r2SCAN+U predicts that SrYCoO4 [I4mm] has a bulk-to-shear modulus ratio of 1.60, a longitudinal elastic wave velocity (vl) of 7.24 km s⁻¹, a vt of 4.23 km s⁻¹, a mean sound velocity vm of 4.69 km s⁻¹, a characteristic Debye temperature Θ of 613 K and a minimum lattice thermal conductivity κ_min of 1.7 W/m·K.
r2SCAN+rVV10 gives Cu2ZnSnTe3Se [Cm] a bulk-to-shear modulus ratio of 2.33, a longitudinal elastic wave velocity (vl) of 3.87 km s⁻¹, a vt of 2.02 km s⁻¹, a mean sound velocity vm of 2.26 km s⁻¹, a characteristic Debye temperature Θ of 225 K and a minimum lattice thermal conductivity κ_min of 0.49 W/m·K.
r2SCAN+rVV10 predicts that K3GeTe3 [C2/c] has a bulk-to-shear modulus ratio of 1.35, a longitudinal elastic wave velocity (vl) of 2.67 km s⁻¹, a vt of 1.63 km s⁻¹, a mean sound velocity vm of 1.80 km s⁻¹, a characteristic Debye temperature Θ of 161 K and a minimum lattice thermal conductivity κ_min of 0.30 W/m·K.
r²SCAN predicts that SrLaNi4Si2 [P-6m2] (remark: metallic, and in good metals electrons carry most of the heat) has a bulk-to-shear modulus ratio of 2.39, a longitudinal elastic wave velocity (vl) of 5.00 km s⁻¹, a vt of 2.59 km s⁻¹, a mean sound velocity vm of 2.90 km s⁻¹, a characteristic Debye temperature Θ of 330 K and a minimum lattice thermal conductivity κ_min of 0.83 W/m·K.
r²SCAN predicts that V5Ru2 [C2/m] (remark: metallic, and in good metals electrons carry most of the heat) has a bulk-to-shear modulus ratio of 2.27, a longitudinal elastic wave velocity (vl) of 6.87 km s⁻¹, a vt of 3.62 km s⁻¹, a mean sound velocity vm of 4.05 km s⁻¹, a characteristic Debye temperature Θ of 511 K and a minimum lattice thermal conductivity κ_min of 1.4 W/m·K.
r2SCAN+rVV10 gives Ni5AsSe2 [I4/mmm] (remark: metallic, and in good metals electrons carry most of the heat) a bulk-to-shear modulus ratio of 1.83, a longitudinal elastic wave velocity (vl) of 3.55 km s⁻¹, a vt of 2.00 km s⁻¹, a mean sound velocity vm of 2.22 km s⁻¹, a characteristic Debye temperature Θ of 272 K and a minimum lattice thermal conductivity κ_min of 0.71 W/m·K.
r2SCAN+rVV10 predicts that RaPb2P2 [R-3m] has a bulk-to-shear modulus ratio of 1.60, a longitudinal elastic wave velocity (vl) of 3.01 km s⁻¹, a vt of 1.76 km s⁻¹, a mean sound velocity vm of 1.95 km s⁻¹, a characteristic Debye temperature Θ of 185 K and a minimum lattice thermal conductivity κ_min of 0.37 W/m·K.
r2SCAN+U gives NaFe(SeO4)2 [C2/m] a bulk-to-shear modulus ratio of 1.37, a longitudinal elastic wave velocity (vl) of 4.57 km s⁻¹, a vt of 2.78 km s⁻¹, a mean sound velocity vm of 3.07 km s⁻¹, a characteristic Debye temperature Θ of 385 K and a minimum lattice thermal conductivity κ_min of 1.0 W/m·K.
r²SCAN predicts that Fe4B3 [C2/c] (remark: metallic, and in good metals electrons carry most of the heat) has a bulk-to-shear modulus ratio of 1.45, a longitudinal elastic wave velocity (vl) of 7.58 km s⁻¹, a vt of 4.55 km s⁻¹, a mean sound velocity vm of 5.03 km s⁻¹, a characteristic Debye temperature Θ of 730 K and a minimum lattice thermal conductivity κ_min of 2.2 W/m·K.
r²SCAN predicts that YGe2 [Cmmm] (remark: metallic, and in good metals electrons carry most of the heat) has a bulk-to-shear modulus ratio of 1.84, a longitudinal elastic wave velocity (vl) of 4.72 km s⁻¹, a vt of 2.65 km s⁻¹, a mean sound velocity vm of 2.94 km s⁻¹, a characteristic Debye temperature Θ of 315 K and a minimum lattice thermal conductivity κ_min of 0.72 W/m·K.
r²SCAN predicts that Sc4GaN3 [P63/mmc] (remark: metallic, and in good metals electrons carry most of the heat) has a bulk-to-shear modulus ratio of 1.34, a longitudinal elastic wave velocity (vl) of 8.20 km s⁻¹, a vt of 5.02 km s⁻¹, a mean sound velocity vm of 5.54 km s⁻¹, a characteristic Debye temperature Θ of 692 K and a minimum lattice thermal conductivity κ_min of 1.8 W/m·K.
r²SCAN predicts that Sc2Rh4GeSi [Amm2] (remark: metallic, and in good metals electrons carry most of the heat) has a bulk-to-shear modulus ratio of 2.33, a longitudinal elastic wave velocity (vl) of 5.77 km s⁻¹, a vt of 3.01 km s⁻¹, a mean sound velocity vm of 3.37 km s⁻¹, a characteristic Debye temperature Θ of 405 K and a minimum lattice thermal conductivity κ_min of 1.1 W/m·K.
r²SCAN gives Nb4AlC2S [P-6m2] (remark: metallic, and in good metals electrons carry most of the heat) a bulk-to-shear modulus ratio of 1.60, a longitudinal elastic wave velocity (vl) of 7.22 km s⁻¹, a vt of 4.22 km s⁻¹, a mean sound velocity vm of 4.68 km s⁻¹, a characteristic Debye temperature Θ of 575 K and a minimum lattice thermal conductivity κ_min of 1.5 W/m·K.
r²SCAN predicts that Sr2Ag5Zn5 [Pmmm] (remark: metallic, and in good metals electrons carry most of the heat) has a bulk-to-shear modulus ratio of 2.52, a longitudinal elastic wave velocity (vl) of 3.79 km s⁻¹, a vt of 1.93 km s⁻¹, a mean sound velocity vm of 2.16 km s⁻¹, a characteristic Debye temperature Θ of 238 K and a minimum lattice thermal conductivity κ_min of 0.58 W/m·K.
r²SCAN predicts that GdFeSi [P4/nmm] (remark: metallic, and in good metals electrons carry most of the heat) has a bulk-to-shear modulus ratio of 1.61, a longitudinal elastic wave velocity (vl) of 4.59 km s⁻¹, a vt of 2.68 km s⁻¹, a mean sound velocity vm of 2.97 km s⁻¹, a characteristic Debye temperature Θ of 334 K and a minimum lattice thermal conductivity κ_min of 0.79 W/m·K.
r2SCAN+U gives Co2Pd2O7 [Fd-3m] (remark: metallic, and in good metals electrons carry most of the heat) a bulk-to-shear modulus ratio of 2.21, a longitudinal elastic wave velocity (vl) of 6.61 km s⁻¹, a vt of 3.51 km s⁻¹, a mean sound velocity vm of 3.92 km s⁻¹, a characteristic Debye temperature Θ of 540 K and a minimum lattice thermal conductivity κ_min of 1.6 W/m·K.
r²SCAN gives V4Rh [C2/m] (remark: metallic, and in good metals electrons carry most of the heat) a bulk-to-shear modulus ratio of 2.59, a longitudinal elastic wave velocity (vl) of 6.60 km s⁻¹, a vt of 3.33 km s⁻¹, a mean sound velocity vm of 3.73 km s⁻¹, a characteristic Debye temperature Θ of 470 K and a minimum lattice thermal conductivity κ_min of 1.3 W/m·K.
r²SCAN predicts that WRh2Pd [Pmmn] (remark: metallic, and in good metals electrons carry most of the heat) has a bulk-to-shear modulus ratio of 2.63, a longitudinal elastic wave velocity (vl) of 5.49 km s⁻¹, a vt of 2.76 km s⁻¹, a mean sound velocity vm of 3.09 km s⁻¹, a characteristic Debye temperature Θ of 379 K and a minimum lattice thermal conductivity κ_min of 1.0 W/m·K.
r²SCAN gives ZrTiGa2 [P4/mmm] (remark: metallic, and in good metals electrons carry most of the heat) a bulk-to-shear modulus ratio of 1.61, a longitudinal elastic wave velocity (vl) of 5.54 km s⁻¹, a vt of 3.23 km s⁻¹, a mean sound velocity vm of 3.58 km s⁻¹, a characteristic Debye temperature Θ of 413 K and a minimum lattice thermal conductivity κ_min of 1.0 W/m·K.
r²SCAN gives WCo2Ni [I4/mmm] (remark: metallic, and in good metals electrons carry most of the heat) a bulk-to-shear modulus ratio of 1.77, a longitudinal elastic wave velocity (vl) of 5.44 km s⁻¹, a vt of 3.09 km s⁻¹, a mean sound velocity vm of 3.43 km s⁻¹, a characteristic Debye temperature Θ of 450 K and a minimum lattice thermal conductivity κ_min of 1.3 W/m·K.
r²SCAN gives Ba3CaPt2O9 [P-3m1] (remark: metallic, and in good metals electrons carry most of the heat) a bulk-to-shear modulus ratio of 1.95, a longitudinal elastic wave velocity (vl) of 5.41 km s⁻¹, a vt of 2.98 km s⁻¹, a mean sound velocity vm of 3.32 km s⁻¹, a characteristic Debye temperature Θ of 409 K and a minimum lattice thermal conductivity κ_min of 1.1 W/m·K.
r2SCAN+rVV10 predicts that NH4VO2(HPO4) [Pca2_1] has a bulk-to-shear modulus ratio of 2.23, a longitudinal elastic wave velocity (vl) of 4.96 km s⁻¹, a vt of 2.63 km s⁻¹, a mean sound velocity vm of 2.94 km s⁻¹, a characteristic Debye temperature Θ of 414 K and a minimum lattice thermal conductivity κ_min of 1.3 W/m·K.
r2SCAN+U predicts that Cr3(PO4)2 [P2_1/c] has a bulk-to-shear modulus ratio of 2.26, a longitudinal elastic wave velocity (vl) of 6.64 km s⁻¹, a vt of 3.50 km s⁻¹, a mean sound velocity vm of 3.91 km s⁻¹, a characteristic Debye temperature Θ of 512 K and a minimum lattice thermal conductivity κ_min of 1.5 W/m·K.
r²SCAN gives wurtzite-derived Mg2SbN3 [Cmc2_1] a bulk-to-shear modulus ratio of 1.93, a longitudinal elastic wave velocity (vl) of 6.96 km s⁻¹, a vt of 3.85 km s⁻¹, a mean sound velocity vm of 4.29 km s⁻¹, a characteristic Debye temperature Θ of 537 K and a minimum lattice thermal conductivity κ_min of 1.4 W/m·K.